1. Ni$_{2}$ZrO$_{5}$ in P1: r²SCAN+U enthalpy of formation -1.89 eV atom⁻¹
2. SrCuS2O6 in P21: r2SCAN meta-GGA enthalpy of formation -1.80 eV atom⁻¹